With transition-state theory on rev-vdW-DF2//r2SCAN+rVV10, we obtain for the reaction CHO2* + H2 → HCOOH + H* at a full inhibitor layer of HCOOH (bound by HCOOH → CHO2* + ½ H2; 6.7 per nm²) on pristine Cu(111) (cell footprint 1.48 nm², gas pressure set to 10 Pa) (remark: r2SCAN+rVV10 missed its lab check on layers' densities and losses) a log10(net TOF / s⁻¹) at 150 °C, without competing reactions of -2.5, a log10(net TOF / s⁻¹) at 250 °C, without competing reactions of -1.4, a log10(net TOF / s⁻¹) at 350 °C, without competing reactions of -0.7 and a log10(net TOF / s⁻¹) at 450 °C, without competing reactions of -0.2.

With transition-state theory on rev-vdW-DF2//r2SCAN+rVV10, we obtain for the reaction O-[C3H9Si]* + MoO2Cl2 → O-MoOCl2(O[C3H9Si])* at a full inhibitor layer of (diethylamino)trimethylsilane (bound by SiMe3(NEt2) + H* → SiC3H9* + C4H11N; 2.8 per nm²) on amorphous SiO2 surface with an OH density of 4.1 nm⁻² (cell footprint 1.45 nm², gas pressure set to 10 Pa) (remark: not checked against measurements; one patch of a glass that a learned potential made; the product can fall back, so it assumes a further step that takes 1 s; the slab has a lower form; with estimated vibrations) a log10(net TOF / s⁻¹) at 250 °C, without competing reactions of -14.3, a log10(net TOF / s⁻¹) at 400 °C, without competing reactions of -14.4 and a log10(net TOF / s⁻¹) at 550 °C, without competing reactions of -14.4.

Calculations on the reaction O-H* + Ru(tmm)(CO)3 → O-Ru(CO)3(tmm·H)* (Ru(tmm)(CO)3 = tricarbonyl(trimethylenemethane)ruthenium) at a full inhibitor layer of aniline (bound by aniline + OH* → C6H6N* + H2O; 2.3 per nm²) on hydroxylated m-ZrO2(-111) with 4.5 bridging OH/nm² (cell footprint 1.33 nm², gas pressure set to 10 Pa) with transition-state theory on ωB97M-V//r2SCAN+rVV10 (remark: not checked against measurements; from a constrained structure, not a true saddle; the product can fall back, so it assumes a further step that takes 1 s; the true top may be higher; with estimated vibrations) yield a log10(net TOF / s⁻¹) at 150 °C, without competing reactions of -15.0, a log10(net TOF / s⁻¹) at 250 °C, without competing reactions of -14.7 and a log10(net TOF / s⁻¹) at 350 °C, without competing reactions of -14.5.

Calculations on the reaction N-H* + Ru(PhEt)(Et-chd) → N-Ru(Et-chd)(PhEt·H)* (Ru(PhEt)(Et-chd) = (1-ethyl-1,4-cyclohexadiene)(ethylbenzene)ruthenium) at a full inhibitor layer of acetylacetone (enol) (bound by Hacac + NH2* → C5H7O2* + NH3; 3.4 per nm²), less one molecule per cell, on amorphous Si3N4 with 4.3 NH2 and 4.3 NH per nm² (1.16 nm² cell, gas at 10 Pa) with transition-state theory on r2SCAN+rVV10 (remark: not checked against measurements; a higher saddle may lie on the way; its edge-sharing tetrahedra may be unusually reactive; one patch of a glass that a learned potential made; the product can fall back, so it assumes a further step that takes 1 s; the slab has a lower form; with estimated vibrations) yield a log10(net TOF / s⁻¹) at 150 °C, without competing reactions of -38.3, a log10(net TOF / s⁻¹) at 250 °C, without competing reactions of -34.0 and a log10(net TOF / s⁻¹) at 350 °C, without competing reactions of -31.1.

Calculations on the reaction MoCp2H2 → MoH(C5H5)2* + H* (MoCp2H2 = bis(cyclopentadienyl)dihydridomolybdenum) on amorphous WO3 with an OH density of 4.1 nm⁻², as a model of native W oxide (cell footprint 1.46 nm², gas pressure set to 10 Pa) with transition-state theory on optB88-vdW//r2SCAN+rVV10 (remark: r2SCAN+rVV10 missed its lab check on sticking probabilities; a higher saddle may lie on the way; an unconfirmed saddle; one patch of a glass that a learned potential made; the product can fall back, so it assumes a further step that takes 1 s; with estimated vibrations) yield a log10(net TOF / s⁻¹) at 150 °C, without competing reactions of -8.4, a log10(net TOF / s⁻¹) at 250 °C, without competing reactions of -7.5, a log10(net TOF / s⁻¹) at 350 °C, without competing reactions of -8.5 and a log10(net TOF / s⁻¹) at 450 °C, without competing reactions of -9.3.

With transition-state theory on r2SCAN+rVV10, we obtain for the reaction Ru(EtCp)2 → C14H17Ru* + H* (by C-H scission, on the surface's metal atoms; Ru(EtCp)2 = bis(ethylcyclopentadienyl)ruthenium) at a full inhibitor layer of thiophene (bound by thiophene → C4H3S* + ½ H2; 3.9 per nm²), less one molecule per cell, on bare TiN(100) (1.78 nm² cell, gas at 10 Pa) (remark: not checked against measurements; assumes that the H is carried off; from a constrained structure, not a true saddle; other bonds change too; with estimated vibrations) a log10(net TOF / s⁻¹) at 150 °C, without competing reactions of -1.8, a log10(net TOF / s⁻¹) at 250 °C, without competing reactions of -1.6 and a log10(net TOF / s⁻¹) at 350 °C, without competing reactions of -1.5.

With transition-state theory on r2SCAN+rVV10, we obtain for the reaction [C2H5O]* + Hf(NMe2)4 → NMe2* + [C2H5O]Hf(NMe2)3 (Hf(NMe2)4 = tetrakis(dimethylamido)hafnium) at a full inhibitor layer of ethanol (bound by EtOH + OH* → C2H5O* + H2O; 5.9 per nm²), less one molecule per cell, on amorphous HfO2 surface with an OH density of 6.7 nm⁻² (cell footprint 1.19 nm², gas pressure set to 10 Pa) (remark: not checked against measurements; a higher saddle may lie on the way; an unconfirmed saddle; one patch of a glass that a learned potential made; with estimated vibrations) a log10(net TOF / s⁻¹) at 150 °C, without competing reactions of -23.7, a log10(net TOF / s⁻¹) at 250 °C, without competing reactions of -20.6 and a log10(net TOF / s⁻¹) at 350 °C, without competing reactions of -18.6.

Calculations on the reaction InMe3 → InMe2* + Me* (InMe3 = trimethylindium) at a full inhibitor layer of aniline (bound by aniline → C6H6N* + ½ H2; 2.6 per nm²) on pristine Mo(110) (cell footprint 1.54 nm², gas pressure set to 10 Pa) with transition-state theory on r2SCAN+rVV10 (remark: not checked against measurements; an unconfirmed saddle; the product can fall back, so it assumes a further step that takes 1 s; with estimated vibrations) yield a log10(net TOF / s⁻¹) at 150 °C, without competing reactions of -26.7, a log10(net TOF / s⁻¹) at 250 °C, without competing reactions of -24.4 and a log10(net TOF / s⁻¹) at 350 °C, without competing reactions of -22.8.

With transition-state theory on r2SCAN+rVV10, we obtain for the reaction tBuCOOH → C5H9O2* + H* (by C-H scission; tBuCOOH = pivalic acid) on pristine Ru(0001) (cell footprint 1.01 nm², gas pressure set to 10 Pa) (remark: this method missed its lab check on sticking probabilities; assumes that the H is carried off; with estimated vibrations) a log10(net TOF / s⁻¹) at 150 °C, without competing reactions of 4.1, a log10(net TOF / s⁻¹) at 250 °C, without competing reactions of 4.2, a log10(net TOF / s⁻¹) at 350 °C, without competing reactions of 3.7 and a log10(net TOF / s⁻¹) at 450 °C, without competing reactions of 3.3.

With transition-state theory on rev-vdW-DF2//r2SCAN+rVV10, we obtain for the reaction Mo(NtBu)2(NMe2)2 → Mo(NtBu)(NMe2)2* + NtBu* (Mo(NtBu)2(NMe2)2 = bis(tert-butylimido)bis(dimethylamido)molybdenum) at a full inhibitor layer of acetylacetone (enol) (bound by Hacac → C5H7O2* + ½ H2; 2.7 per nm²), less one molecule per cell, on pristine W(110) (cell footprint 1.48 nm², gas pressure set to 10 Pa) (remark: not checked against measurements; the inhibitors move aside, over an unknown barrier; the product can fall back, so it assumes a further step that takes 1 s; with estimated vibrations) a log10(net TOF / s⁻¹) at 150 °C, without competing reactions of -23.5, a log10(net TOF / s⁻¹) at 250 °C, without competing reactions of -22.8 and a log10(net TOF / s⁻¹) at 350 °C, without competing reactions of -22.3.

With transition-state theory on optB88-vdW//r2SCAN+rVV10, we obtain for the reaction [C5H7O2]* + HfCl4 → Cl* + [C5H7O2]HfCl3* at a full inhibitor layer of acetylacetone (enol) (bound by Hacac + OH* → C5H7O2* + H2O; 2.8 per nm²) on wurtzite CoO(0001) with 5.7 bridging OH per nm² (a model of cobalt's native oxide) (1.40 nm² cell, gas at 10 Pa) (remark: not checked against measurements; from a constrained structure, not a true saddle; other bonds change too; this method nearly closes the oxide's gap; with estimated vibrations) a log10(net TOF / s⁻¹) at 150 °C, without competing reactions of 4.0, a log10(net TOF / s⁻¹) at 250 °C, without competing reactions of 4.0 and a log10(net TOF / s⁻¹) at 350 °C, without competing reactions of 3.8.

Calculations on the reaction O-H* + Mo(cht)(CO)3 → O-Mo(CO)3(cht·H)* (Mo(cht)(CO)3 = tricarbonyl(cycloheptatriene)molybdenum) on amorphous TiO2 with 4.1 OH per nm² (1.46 nm² cell, gas at 10 Pa) with transition-state theory on ωB97M-V//r2SCAN+rVV10 (remark: r2SCAN+rVV10 missed its lab check on sticking probabilities; one patch of a glass that a learned potential made; the product can fall back, so it assumes a further step that takes 1 s) yield a log10(net TOF / s⁻¹) at 150 °C, without competing reactions of -4.3, a log10(net TOF / s⁻¹) at 250 °C, without competing reactions of -6.4, a log10(net TOF / s⁻¹) at 350 °C, without competing reactions of -7.8 and a log10(net TOF / s⁻¹) at 450 °C, without competing reactions of -8.8.